Calculated properties

| crystal | space group | theory | formation energy from the elements [eV per atom] |
|---|---|---|---|
| VNiCu | Imm2 | DFT-PBE | -0.09 |